Simulation summary

WC run on Ag5ZnIn (P4/mmm), Sn substituting for In, 1 in 4 (remark: doubtful: it includes the strain energy of another functional's geometry) finished: substitution energy E_sub = 0.12 eV
DFT-PBEsol run on stannite CZGeS, Bi on the Cu site, 1 in 10 finished: substitution energy E_sub = 3.15 eV
DFT (r2SCAN) run on In2BiSbTe4 (P2/m, No. 10), I on the Te site (next to 2 Bi, 3 In and 1 Sb), 1 in 16 (remark: doubtful: the cells may differ in a second way, such as a distortion that only some of them made, so their differences needn't come from the stated change) finished: substitution energy E_sub = 0.21 eV
MACE-MPA-0 (machine-learned potential) run on Co4Al3Ge (Pmmm, No. 47), Rh on the Co site (next to 8 Al), 1 in 16 finished: substitution energy E_sub = -0.68 eV
hybrid DFT (HSE06) run on VRuCoSi3 (R3m, No. 160), Cu on the Ru site, 1 in 4 finished: substitution energy E_sub = 1.27 eV
DFT-PBEsol run on CuBC4N4 (copper(I) tetracyanoborate) (P-43m, No. 215), In on the Cu site, 1 in 4 finished: substitution energy E_sub = 4.53 eV
r2SCAN+D3(BJ)-ATM run on α-cristobalite beryllium difluoride (P41212, No. 92), Cl on the F site, 1 in 16 finished: substitution energy E_sub = 2.91 eV
r2SCAN+D3(BJ) run on CuBS2 (I-42d), Ga substituting for B, 1 in 10 finished: substitution energy E_sub = -0.52 eV
PET-OMat-S (machine-learned potential) run on Ni2AuGa (P4/mmm, No. 123), Pb on the Ga site, 1 in 8 finished: substitution energy E_sub = 1.66 eV
DFT-PBEsol run on MgSc2Ru4Al (P4/mmm, No. 123), Si on the Al site, 1 in 4 finished: substitution energy E_sub = -0.66 eV
AM05 run on famatinite-type InGa3P4 (I-42m), Cd substituting for In, 1 in 4 (remark: doubtful: it includes the strain energy of another functional's geometry) finished: substitution energy E_sub = 0.98 eV
DFT (r2SCAN) run on beta-magnesium molybdate (C2/m, No. 12), Hf on the Mo site (site 1 of 2), 1 in 4 (remark: doubtful: it includes the strain energy of another functional's geometry) finished: substitution energy E_sub = 1.62 eV